According to DD-PBE0 on HSE06 geometries, a nearest-neighbor V_Si–S_C pair in 4H-carborundum (4H polytype, Si(h) and C(k) sites, q = +1, S = 3/2, symmetry ~Cs) (remark: such values missed their lab check; a state with opposed spins is lower; the ground state is unsure; not corrected for spin contamination; values under 150 MHz may be the supercell's) has a zero-field splitting D (spin-spin part only) of 1114 MHz and a size of the zero-field splitting E (spin-spin part only) of 3 MHz.

At the HSE06-D3//r2SCAN+rVV10 level, the enol tautomer of acetylacetone on pristine GaP(110) (molecular adsorption, coverage 0.80 nm⁻²) (remark: the same calculation in r2SCAN+rVV10 missed its lab check) shows an adsorption energy (negative if bound) of -1.18 eV.

According to HSE06-D3(BJ)//r2SCAN+rVV10, the reaction SiH3* → SiH2* + H* (decomposition of an adsorbed fragment; the group's H moves to a surface As atom that is three or more bonds from its site, and its Si atom bonds to a surface Ga atom that is two bonds from its site) at a threefold atom at the trench's edge and the dimer atom that it bears (Ga-SiH3 and As-H) on otherwise bare β2(2×4)-reconstructed GaAs(001) surface (2.55 nm² slab cell) (remark: not checked against measurements) has a reaction energy of 0.87 eV.

According to RPBE//rev-vdW-DF2, the reaction Ru(C6H6)(chd)* → Ru(chd)* + C6H6* on Ru(10-15) precovered with 5.9 CO per nm² (1.69 nm² cell, chd: 1,3-cyclohexadiene) (remark: the barrier may be too high, as the path starts above the reactants' lowest state; any barrier to entering the layer is left out) has an energy of the transition state relative to the gas-phase reactant of 0.51 eV.

At the harmonic transition-state theory on rev-vdW-DF2 level, the elementary step WOCl₄* → WCl₄* + O* on tetragonal WSi₂(112) (Si termination) with N(CH₃)₂ pre-adsorbed at 3.2 per nm² (simulation cell of 1.24 nm² in the surface plane) (remark: this method missed its lab check on clean surfaces' barriers; the barrier may be far too high, as the path may not begin at the reactant's lowest pose; the surface itself rearranges; the path may rise further; only an estimate, as no saddle converged; may be too fast, as any rise to the separated fragments isn't counted) shows a log10 of the forward rate constant in s⁻¹ (200 °C) of -3.4, a log10 of the forward rate constant in s⁻¹ (300 °C) of -0.5 and a log10 of the forward rate constant in s⁻¹ (400 °C) of 1.5.

According to r2SCAN, the 11 non-hydroxyl O atoms (those within 4 Å of the defect) at interstitial H (charge -1; as a hydroxyl; nearest metals Zn at 2.5 Å, In at 2.6 Å, In at 2.7 Å, In at 2.7 Å and In at 2.7 Å) in a-InGaZnO₄ (cooling rate 3 K/ps) (remark: not checked against measurements; a learned potential made the glass; metals trap two of the electrons, and in HSE06 such forms are almost never as stable as charge +1; includes a lasting rearrangement of the glass; without the cell's charged background, about 0.2 eV higher per unit of positive charge) has a mean initial-state O 1s binding-energy shift (relative to the same atoms without the defect) of -0.03 eV.

At the PBEsol ΔSCF on r2SCAN+rVV10 geometries level, a Cl atom (bonded to Si; Cl-Si 2.16 Å) of intact adsorbed Si2Cl6 on bare monoclinic-phase HfO₂ (001) substrate (coverage = 0.95/nm2) (remark: not checked against measurements; the surface is metastable, as it has a lower form; at best metastable, as a reacted form is lower) shows a core-level Cl 2p3/2 binding-energy shift (relative to Cl bonded to Si in gaseous Si2Cl6) of -2.90 eV.

According to rev-vdW-DF2, an adatom of Fe on free-standing monolayer 2H-MoSe2 has a most stable charge with Fermi level in mid gap of 0.00 e.

At the r2SCAN+rVV10//rev-vdW-DF2 level, cleavage of Si₃H₈* into SiH₃SiHSiH₃* + H* on a TaSi₂(101̄2) slab terminated by Si and pre-covered by 3.9 N(CH₃)₂ per nm² (simulation cell of 1.53 nm² in the surface plane) (remark: the same calculation in rev-vdW-DF2 missed its lab check on clean surfaces' barriers; the surface itself rearranges; the layer rearranges into a higher form than its reference, and a lower one may exist; an adsorbed state may be short-lived; the saddle has no imaginary mode on a rigid slab; the saddle is mainly another motion than the bond's breaking) shows a reverse activation barrier from the separately adsorbed products of 1.58 eV.

According to transition-state theory with Eckart tunneling on PW6B95-D3(BJ)//ωB97X-D3(BJ), the exchange reaction Si(OCH₃)₄(g) + GeH₄(g) → SiH(OCH₃)₃(g) + GeH₃OCH₃(g) (remark: not checked against measurements) has a log10 of the rate constant in cm³ molecule⁻¹ s⁻¹ (100 °C, high-pressure limit) of -35.8, a log10 of the rate constant in cm³ molecule⁻¹ s⁻¹ (200 °C, high-pressure limit) of -31.2, a log10 of the rate constant in cm³ molecule⁻¹ s⁻¹ (300 °C, high-pressure limit) of -28.2 and a log10 of the rate constant in cm³ molecule⁻¹ s⁻¹ (400 °C, high-pressure limit) of -26.1.

According to rev-vdW-DF2, the reaction SiBr4* → SiBr3* + Br* on Si-terminated Mo3Si(110) precovered with 11.8 Si per nm² (1.35 nm² cell) (remark: this method missed its lab check on clean surfaces' barriers; the surface itself rearranges; the saddle is mainly another motion than the bond's breaking) has a reverse activation barrier from the separately adsorbed products of 1.52 eV.

At the r2SCAN level, Li on Ga's site next to Si on Ga's site in β-Ga2O3 [C2/m] (charge +1, at a 4-fold site of Ga, C1 symmetry, local vibrational mode: the 3rd highest of 3, mainly a stretch of O-Si) (remark: its lab check passed, but had no case like this; may lie within the host's longitudinal optical band) shows a harmonic wavenumber of 843 cm-1 and a harmonic wavenumber (³⁰Si in place of ²⁸Si at the defect's Si) of 836 cm-1.